Q: What does r2SCAN give for TiVAl intermetallic (space group C2/m, monoclinic)?
A: The average Bader volume of Ti is 12.8 Å^3, the average Bader volume of V is 16.1 Å^3 and the average Bader volume of Al is 18.2 Å^3.